Simulation summary

1. AlInSe2 (P4/mmm): DFT (r2SCAN) cell volume per atom 23 Å³ per atom